First-principles data

r²SCAN gives Tl4O(CO3) (space group C2/m) an atomic volume of 22.5 Å³ per atom.